formula; space group; case; theory; result
Al2NbZr3C2; P-3m1, No. 164; -; r2SCAN; DOS within ~0.4 eV of EF 0.366 states/eV per atom
Al4Ga4N5As3; P3m1, No. 156; -; PBEsol; DOS within ~0.4 eV of EF 0.203 states/eV per atom
Ni3Pt5; Cmmm, No. 65; ferromagnetic (100) planes stacked antiferromagnetically; PBEsol; "DOS within ~0.4 eV of EF 1.748 states/eV per atom; largest atomic spin magnetic moment 0.330 μB; E − E(FM start) 33.86 meV per Ni atom"
TiZrAs2Se2; C2/m, No. 12; -; r2SCAN; "DOS within ~0.4 eV of EF 0.214 states/eV per atom; ΔE relative to the Imm2 configuration 1.638 meV per atom"
InGaSe2; P4/mmm; -; LDA; DOS within ~0.4 eV of EF 0.382 states/eV per atom
NbWCu2Al4; C222; P-4m2 order; HSE06; DOS within ~0.4 eV of EF 0.444 states/eV per atom
WTiTa2N2; P2_1/m, No. 11; -; r2SCAN; DOS within ~0.4 eV of EF 0.424 states/eV per atom
Cu2Rh6Ca3Ba; R3m, No. 160; -; optB88-vdW; DOS within ~0.4 eV of EF 0.949 states/eV per atom
Mn3PtN; P-4m2; -; r2SCAN; "DOS within ~0.4 eV of EF 0.422 states/eV per atom; isotropic shear modulus μ (Hill approximation) 78.79 GPa; aggregate Young's modulus Y (VRH) 198.9 GPa; stiffness matrix element C11 257.8 GPa; stiffness matrix element C12 69.03 GPa; stiffness matrix element C13 85.29 GPa"
Nb4Ba2LiNaO12; I4/mmm, No. 139; 9 GPa; TASK; DOS within ~0.4 eV of EF 0.171 states/eV per atom
BiY2Te; Fd-3m, No. 227; -; PBEsol; "DOS within ~0.4 eV of EF 0.415 states/eV per atom; ΔE relative to the R-3m configuration -0.133 meV per atom"
Ga4Al3N4As3; Imm2; -; r2SCAN+SOC; DOS within ~0.4 eV of EF 0.070 states/eV per atom